Calculations on neutral antisite gallium on the aluminum sublattice (Ga_Al) in rhombohedral ordered Ga0.8Al0.2As in R3m (40-atom cell) with r²SCAN yield a mean outward relaxation of the nearest neighbours around the defect of 0.004 angstrom and a maximum host-atom displacement of 0.004 angstrom.
With GGA-PBEsol, we obtain for the neutral silicon vacancy (V_Si) in rhombohedral AlNbCSi in R3m (28-atom cell) a mean outward relaxation of the nearest neighbours around the defect of -0.030 angstrom and a maximum host-atom displacement of 0.135 angstrom.
Calculations on the neutral potassium vacancy (V_K) (site 2 of 2) in orthorhombic ordered K0.8Na0.2Cl in Immm (30-atom cell) with GGA-PBEsol yield a mean outward relaxation of the nearest neighbours around the defect of 0.147 angstrom and a maximum host-atom displacement of 0.194 angstrom.
With r²SCAN, we obtain for the neutral antimony vacancy (V_Sb) (next to 2 Ga and 2 In) in orthorhombic InGa3Sb3As in Amm2 (32-atom cell) a mean outward relaxation of the nearest neighbours around the defect of -0.393 angstrom and a maximum host-atom displacement of 0.750 angstrom.
With GGA-PBE, we obtain for a neutral Na vacancy in NaAu2 in Fd-3m (24-atom cell) a mean outward relaxation of the nearest neighbours around the defect of -0.031 angstrom and a maximum host-atom displacement of 0.206 angstrom.
With GGA-PBEsol, we obtain for the neutral carbon vacancy (V_C) (next to 1 Ge and 3 Si) in trigonal ordered Ge1.5Si1.5C in P3m1 (32-atom cell) a mean outward relaxation of the nearest neighbours around the defect of -0.273 angstrom and a maximum host-atom displacement of 1.464 angstrom.
Calculations on the neutral silicon vacancy (V_Si) (site 3 of 3) in trigonal ordered Sn0.125Si0.375Ge0.5 in P3m1 (32-atom cell) with LDA yield a mean outward relaxation of the nearest neighbours around the defect of -0.256 angstrom and a maximum host-atom displacement of 0.523 angstrom.
With r²SCAN+D3(BJ), we obtain for neutral antisite sulfur on the tellurium sublattice (S_Te) in trigonal Hf2SSe2Te in P3m1 (24-atom cell) a mean outward relaxation of the nearest neighbours around the defect of -0.081 angstrom and a maximum host-atom displacement of 0.083 angstrom.
With GGA-PBE, we obtain for a neutral Sb vacancy in CuAu-ordered Ga2SbAs in P-4m2 (32-atom cell) a mean outward relaxation of the nearest neighbours around the defect of -0.491 angstrom and a maximum host-atom displacement of 0.691 angstrom.
With r²SCAN, we obtain for the neutral silicon vacancy (V_Si) (site 2 of 2) in 6R-CaSi2 (24-atom cell) a mean outward relaxation of the nearest neighbours around the defect of 0.067 angstrom and a maximum host-atom displacement of 0.143 angstrom.
With rev-vdW-DF2, we obtain for the neutral tungsten vacancy (V_W) (next to 3 Se and 3 Te) in trigonal ordered WSe0.5Te1.5 in P3m1 (24-atom cell) a mean outward relaxation of the nearest neighbours around the defect of 0.004 angstrom and a maximum host-atom displacement of 0.261 angstrom.
Calculations on a neutral Na vacancy (site 2 of 2) in Na2TaNbO6 in R3 (40-atom cell) with GGA-PBE yield a mean outward relaxation of the nearest neighbours around the defect of 0.089 angstrom and a maximum host-atom displacement of 0.117 angstrom.
With r²SCAN, we obtain for the neutral silicon vacancy (V_Si) in tetragonal ordered Si0.25Ge0.75 in P-4m2 (32-atom cell) a mean outward relaxation of the nearest neighbours around the defect of -0.149 angstrom and a maximum host-atom displacement of 0.164 angstrom.
Calculations on neutral antisite silicon on the molybdenum sublattice (Si_Mo) in tetragonal ordered W0.5Mo0.5Si2 in P4/mmm (24-atom cell) with GGA-PBEsol yield a mean outward relaxation of the nearest neighbours around the defect of 0.026 angstrom and a maximum host-atom displacement of 0.035 angstrom.
With r²SCAN, we obtain for neutral antisite osmium on the molybdenum sublattice (Os_Mo) in Cr3Si-type Mo3Os (32-atom cell) a mean outward relaxation of the nearest neighbours around the defect of -0.005 angstrom and a maximum host-atom displacement of 0.035 angstrom.
With GGA-PBE, we obtain for the neutral oxygen vacancy (V_O) (3-fold site) in orthorhombic Ag2O3 in Fdd2 (30-atom cell) a mean outward relaxation of the nearest neighbours around the defect of 0.084 angstrom and a maximum host-atom displacement of 0.764 angstrom.
With GGA-PBEsol, we obtain for the neutral nitrogen vacancy (V_N) (site 2 of 8) in monoclinic GeSi2N4 in Pm (28-atom cell) a mean outward relaxation of the nearest neighbours around the defect of -0.113 angstrom and a maximum host-atom displacement of 0.318 angstrom.
With rev-vdW-DF2, we obtain for neutral antisite bismuth on the germanium sublattice (Bi_Ge) in rhombohedral GeBiSbS4 in R3m (28-atom cell) a mean outward relaxation of the nearest neighbours around the defect of 0.123 angstrom and a maximum host-atom displacement of 0.125 angstrom.
Calculations on neutral antisite selenium on the mercury sublattice (Se_Hg) in cubic ordered HgTe0.75Se0.25 in P-43m (32-atom cell) with GGA-PBEsol yield a mean outward relaxation of the nearest neighbours around the defect of 0.050 angstrom and a maximum host-atom displacement of 0.305 angstrom.
With r²SCAN, we obtain for the neutral sulfur vacancy (V_S) in cubic NiSbS in P2_13 (24-atom cell) a mean outward relaxation of the nearest neighbours around the defect of -0.036 angstrom and a maximum host-atom displacement of 0.432 angstrom.
With GGA-PBEsol, we obtain for a neutral C vacancy in GeSi4C in P3m1 (24-atom cell) a mean outward relaxation of the nearest neighbours around the defect of -1.320 angstrom and a maximum host-atom displacement of 1.320 angstrom.
With GGA-PBEsol, we obtain for a neutral Ba vacancy (site 1 of 2) in Ba3TaTi2O9 in Cmmm (30-atom cell) a mean outward relaxation of the nearest neighbours around the defect of 0.053 angstrom and a maximum host-atom displacement of 0.183 angstrom.
With GGA-PBEsol, we obtain for neutral antisite tungsten on the hafnium sublattice (W_Hf) in orthorhombic HfWO5 in Pmma (28-atom cell) a mean outward relaxation of the nearest neighbours around the defect of -0.118 angstrom and a maximum host-atom displacement of 0.168 angstrom.
With GGA-PBEsol, we obtain for neutral antisite titanium on the zirconium sublattice (Ti_Zr) in orthorhombic HfZr2TiO8 in Cmmm (24-atom cell) a mean outward relaxation of the nearest neighbours around the defect of -0.085 angstrom and a maximum host-atom displacement of 0.162 angstrom.